Simulation summary

crystal & symmetry & system & theory & remark & solution energy relative to the elemental solute [eV] \\
\hline
PrRhIn₅ & P4/mmm & dilute Se impurity & DFT (r2SCAN) & it replaces In; with a chemical potential of -0.39 eV for the replaced atom & -0.49 \\
Ti7VN8 & Fm-3m & dilute Cu solute & DFT (r2SCAN) & it replaces Ti; with a chemical potential of -2.86 eV for the replaced atom & 1.51 \\